Calculated properties

When Sr2SI2 (R-3m) is calculated with optB86b-vdW (remark: without LO-TO splitting), the highest Γ-point phonon frequency is 218 cm^-1.